Calculated properties

## RbSbO3 (space group P-31c)
hybrid DFT (HSE06) results
computed direct band gap: 4.57 eV

## Hg3SeS2 (space group Cc)
HSEsol results
computed direct band gap: 0.09 eV
density: 7.90 g/cc
energy above the convex hull of competing phases: 3 meV per atom

## Sc4C2SBrCl (space group P6_3mc)
hybrid DFT (HSE06) results
computed direct band gap: 1.66 eV

## Cd4BeO5 (space group Cmc21)
DFT (r2SCAN) results
computed direct band gap: 1.03 eV

## cadmium metavanadate (space group Pbcn)
hybrid DFT (HSE06) results
computed direct band gap: 3.73 eV

## lead titanium oxide PbTiO4 (space group P2/c)
r²SCAN+rVV10 results
computed direct band gap: 2.27 eV

## LaAgSb2O5 (space group P-1)
r²SCAN+rVV10 results
computed direct band gap: 2.45 eV

## Sr4Rh2Se5F4 (space group Pc), no spin
DFT (r2SCAN) results
computed direct band gap: 0.29 eV

## K2TiO2Se (space group Cmcm)
hybrid DFT (HSE06) results
computed direct band gap: 3.29 eV

## HP-bismuth sesquioxide (space group P31c)
hybrid DFT (HSE06) results
computed direct band gap: 2.46 eV
experiment: Bi2O3 (β, tetragonal, P-421c): band gap = 2.58 eV

## YSc(BO3)2 (space group R-3)
hybrid DFT (HSE06) results
computed direct band gap: 6.61 eV

## copper gallium vanadium oxide CuGaVO5 (space group Pnma)
r²SCANh results
computed direct band gap: 3.12 eV
computed Eg^SOC: 3.04 eV
density: 4.66 g/cc